At the transition-state theory on optB88-vdW//r²SCAN+rVV10 level, the reaction Hf(NEtMe)4 → Hf(NEtMe)3* + NEtMe* (Hf(NEtMe)4 = tetrakis(ethylmethylamido)hafnium) at a full inhibitor layer of pyridine (bound by pyridine → C5H4N* + ½ H2; 4.7 per nm²) on clean Cu(111) surface (1.48 nm² supercell, gas pressure 10 Pa) (remark: not checked against measurements; a surface atom is drawn up, over an unknown barrier; from a constrained structure, not a true saddle; the final products' energy is unknown; with estimated vibrations) shows a log10 of the net rate per site in s⁻¹, ignoring competing reactions (150 °C) of -35.1, a log10 of the net rate per site in s⁻¹, ignoring competing reactions (250 °C) of -29.5 and a log10 of the net rate per site in s⁻¹, ignoring competing reactions (350 °C) of -25.7.

According to transition-state theory on rev-vdW-DF2//r²SCAN+rVV10, the reaction TiCl4 → TiCl3* + Cl* on bare Ru(0001) (1.01 nm² cell, gas at 10 Pa) (remark: this method missed its lab check on sticking probabilities; a higher saddle may lie on the way; other bonds change too; the product can fall back, so it assumes a further step that takes 1 s) has a log10 of the net rate per site in s⁻¹, ignoring competing reactions (150 °C) of 1.0, a log10 of the net rate per site in s⁻¹, ignoring competing reactions (250 °C) of 0.9, a log10 of the net rate per site in s⁻¹, ignoring competing reactions (350 °C) of 0.9 and a log10 of the net rate per site in s⁻¹, ignoring competing reactions (450 °C) of 0.8.

According to transition-state theory on r²SCAN+rVV10, the reaction O-[C2H6ClSi]* + MoO2Cl2 → O-MoOCl2(O[C2H6ClSi])* at a full inhibitor layer of dichlorodimethylsilane (bound by SiMe2Cl2 + H* → SiC2H6Cl* + HCl; 2.8 per nm²), less one molecule per cell, on a-SiO<sub>2</sub> with a surface OH coverage of 4.1 per nm² (1.45 nm² supercell, gas pressure 10 Pa) (remark: not checked against measurements; an unconfirmed saddle; one patch of a glass that a learned potential made; the product can fall back, so it assumes a further step that takes 1 s; the slab has a lower form; with estimated vibrations) has a log10 of the net rate per site in s⁻¹, ignoring competing reactions (250 °C) of -12.3, a log10 of the net rate per site in s⁻¹, ignoring competing reactions (400 °C) of -10.0 and a log10 of the net rate per site in s⁻¹, ignoring competing reactions (550 °C) of -10.5.

According to transition-state theory on optB88-vdW//r²SCAN+rVV10, the reaction MoO2Cl2 → MoO2Cl* + Cl* at a full inhibitor layer of 3-hexyne (bound by hexyne → C6H9* + ½ H2; 3.3 per nm²), less one molecule per cell, on clean Mo(110) surface (1.54 nm² supercell, gas pressure 10 Pa) (remark: not checked against measurements; an unconfirmed saddle; other bonds change too; the product can fall back, so it assumes a further step that takes 1 s; with estimated vibrations) has a log10 of the net rate per site in s⁻¹, ignoring competing reactions (250 °C) of -0.3, a log10 of the net rate per site in s⁻¹, ignoring competing reactions (400 °C) of -0.2 and a log10 of the net rate per site in s⁻¹, ignoring competing reactions (550 °C) of -0.2.

According to transition-state theory on HSE06-D3(BJ)//r²SCAN+rVV10, the reaction O-H* + MoCl5 → O-MoCl4* + HCl at a full inhibitor layer of ethanethiol (bound by EtSH + OH* → C2H5S* + H2O; 4.5 per nm²), less one molecule per cell, on amorphous Al2O3 with 7.2 OH per nm² (1.11 nm² cell, gas at 10 Pa) (remark: not checked against measurements; one patch of a glass that a learned potential made; the slab has a lower form; with estimated vibrations) has a log10 of the net rate per site in s⁻¹, ignoring competing reactions (250 °C) of 4.1, a log10 of the net rate per site in s⁻¹, ignoring competing reactions (400 °C) of 3.9 and a log10 of the net rate per site in s⁻¹, ignoring competing reactions (550 °C) of 3.2.

According to transition-state theory on ωB97M-V//r²SCAN+rVV10, the reaction Ru(tmm)(CO)3 → Ru(tmm)(CO)2* + CO (Ru(tmm)(CO)3 = tricarbonyl(trimethylenemethane)ruthenium) at a full inhibitor layer of butanal (bound by butanal → C4H8O*; 0.9 per nm²) on amorphous Si<sub>3</sub>N<sub>4</sub> with 4.3×10¹⁴ cm⁻² NH<sub>2</sub> and 4.3×10¹⁴ cm⁻² NH (1.16 nm² supercell, gas pressure 10 Pa) (remark: not checked against measurements; an unconfirmed saddle; its edge-sharing tetrahedra may be unusually reactive; one patch of a glass that a learned potential made; the slab has a lower form; with estimated vibrations) has a log10 of the net rate per site in s⁻¹, ignoring competing reactions (150 °C) of -10.9, a log10 of the net rate per site in s⁻¹, ignoring competing reactions (250 °C) of -8.9 and a log10 of the net rate per site in s⁻¹, ignoring competing reactions (350 °C) of -7.5.

At the transition-state theory on optB88-vdW//r²SCAN+rVV10 level, the reaction HfCp(OMe)3 → Hf(C5H5)(OMe)2* + OMe* (opening one of the surface's Si-Si bonds; HfCp(OMe)3 = (cyclopentadienyl)trimethoxohafnium) on Si(100)-(2×1), with one H on each dimer atom (1.18 nm² cell, gas at 10 Pa) (remark: r2SCAN+rVV10 missed its lab check on sticking probabilities; a lower path may exist; the product can fall back, so it assumes a further step that takes 1 s; with estimated vibrations) shows a log10 of the net rate per site in s⁻¹, ignoring competing reactions (150 °C) of -28.3, a log10 of the net rate per site in s⁻¹, ignoring competing reactions (250 °C) of -26.2, a log10 of the net rate per site in s⁻¹, ignoring competing reactions (350 °C) of -24.7 and a log10 of the net rate per site in s⁻¹, ignoring competing reactions (450 °C) of -23.7.

According to transition-state theory on ωB97M-V//r²SCAN+rVV10, the reaction [C4H10O3P]H* + Ru(EtCp)2 → [C4H10O3P]Ru(EtCp)* + EtCpH (Ru(EtCp)2 = bis(ethylcyclopentadienyl)ruthenium) at a full inhibitor layer of butylphosphonic acid (bound by BuPO3H2 + OH* → PC4H10O3* + H2O; 4.5 per nm²) on hydroxylated monoclinic ZrO<sub>2</sub>(-111) with 4.5 bridging OH nm⁻² (1.33 nm² supercell, gas pressure 10 Pa) (remark: not checked against measurements; the reference layer relaxed to a lower form; with estimated vibrations) has a log10 of the net rate per site in s⁻¹, ignoring competing reactions (150 °C) of -29.2, a log10 of the net rate per site in s⁻¹, ignoring competing reactions (250 °C) of -24.0 and a log10 of the net rate per site in s⁻¹, ignoring competing reactions (350 °C) of -20.4.

At the transition-state theory on rev-vdW-DF2//r²SCAN+rVV10 level, the reaction Hf(NMe2)4 → Hf(NMe2)3* + NMe2* (Hf(NMe2)4 = tetrakis(dimethylamido)hafnium) at a full inhibitor layer of p-toluidine (bound by toluidine → C7H8N* + ½ H2; 2.0 per nm²) on clean W(110) surface (1.48 nm² supercell, gas pressure 10 Pa) (remark: not checked against measurements; a by-product's leaving isn't counted; an unconfirmed saddle; other bonds change too; the inhibitors move aside, over an unknown barrier; with estimated vibrations) shows a log10 of the net rate per site in s⁻¹, ignoring competing reactions (150 °C) of -24.6, a log10 of the net rate per site in s⁻¹, ignoring competing reactions (250 °C) of -21.3 and a log10 of the net rate per site in s⁻¹, ignoring competing reactions (350 °C) of -19.0.

At the transition-state theory on rev-vdW-DF2//r²SCAN+rVV10 level, the reaction Ru(tmm)(CO)3 → C7H5O3Ru* + H* (by C-H scission; Ru(tmm)(CO)3 = tricarbonyl(trimethylenemethane)ruthenium) at a full inhibitor layer of acetic acid (bound by AcOH → C2H3O2* + ½ H2; 6.8 per nm²) on bare Co(0001) (1.47 nm² cell, gas at 10 Pa) (remark: not checked against measurements; an unconfirmed saddle; assumes that the H is carried off; the inhibitors move aside, over an unknown barrier; with estimated vibrations) shows a log10 of the net rate per site in s⁻¹, ignoring competing reactions (150 °C) of -30.6, a log10 of the net rate per site in s⁻¹, ignoring competing reactions (250 °C) of -25.1 and a log10 of the net rate per site in s⁻¹, ignoring competing reactions (350 °C) of -21.3.

At the transition-state theory on HSE06-D3(BJ)//r²SCAN+rVV10 level, the reaction Hf(MeCp)2Me2 → Hf(MeCp)2Me* + Me* (Hf(MeCp)2Me2 = dimethylbis(methylcyclopentadienyl)hafnium) on OH-terminated a-WO<sub>3</sub> (4.1 OH/nm²) as a model for tungsten native oxide (1.46 nm² supercell, gas pressure 10 Pa) (remark: r2SCAN+rVV10 missed its lab check on sticking probabilities; one patch of a glass that a learned potential made; the product can fall back, so it assumes a further step that takes 1 s; with estimated vibrations) shows a log10 of the net rate per site in s⁻¹, ignoring competing reactions (150 °C) of -0.9, a log10 of the net rate per site in s⁻¹, ignoring competing reactions (250 °C) of -2.2, a log10 of the net rate per site in s⁻¹, ignoring competing reactions (350 °C) of -4.2 and a log10 of the net rate per site in s⁻¹, ignoring competing reactions (450 °C) of -5.7.

According to transition-state theory on optB88-vdW//r²SCAN+rVV10, the reaction MoCl5 → MoCl4* + Cl* at a full inhibitor layer of aniline (bound by aniline + OH* → C6H6N* + H2O; 2.7 per nm²), less one molecule per cell, on amorphous MoO<sub>3</sub> with 4.1 OH/nm² (model of the native oxide on Mo) (1.46 nm² supercell, gas pressure 10 Pa) (remark: not checked against measurements; a structure isn't fully relaxed; from a constrained structure, not a true saddle; its electronic state is in doubt; one patch of a glass that a learned potential made; the product can fall back, so it assumes a further step that takes 1 s; with estimated vibrations) has a log10 of the net rate per site in s⁻¹, ignoring competing reactions (250 °C) of -3.0, a log10 of the net rate per site in s⁻¹, ignoring competing reactions (400 °C) of -2.7 and a log10 of the net rate per site in s⁻¹, ignoring competing reactions (550 °C) of -4.5.